First-principles data

| Formula | Space group | Functional | Volume [Å³/atom] |
|---|---|---|---|
| Si2C3 | R3m | PBEsol | 9.3 |
| ordered TlCl0.5Br0.5 | Fd-3m | PET-OMAD-S (machine-learned potential) | 33.4 |